amorphous Si3N4 with 4.3 NH2 and 4.3 NH per nm², reaction N-H* + HfCl4 → N-HfCl3* + HCl (first ligand exchange), 1.16 nm² simulation cell by r2SCAN+rVV10 (remark: its edge-sharing tetrahedra may be unusually reactive; one patch of a glass that a learned potential made) => length of the newly formed Hf-N bond in the product 2.04 Å